Simulation summary

Zn3InGaSe6 (R3m) by r2SCAN meta-GGA (remark: doubtful: the cells may differ in a second way, such as a distortion that only some of them made, so their differences needn't come from the stated change) → E$_{f}$ -0.71 eV atom⁻¹